{"formula": "MoO2Cl adsorbed on O-precovered (11.8 nm⁻²) Si-terminated Mo3Si(110)", "case": "surface cell area 1.35 nm²", "xc": "rev-vdW-DF2", "remark": "the surface itself rearranges; the layer rearranges into a higher form than its reference, and a lower one may exist; the layer has a lower arrangement that the search missed", "shortest bond from adsorbate Mo to surface Si [Å]": 2.41, "shortest bond from adsorbate Mo to surface Mo [Å]": 2.79, "shortest bond from adsorbate O to surface Si [Å]": 1.66, "shortest bond from adsorbate O to surface Mo [Å]": 2.26, "Mo-Cl bond length within the adsorbate [Å]": 2.29, "longest Mo-O bond length within the adsorbate [Å]": 2.05}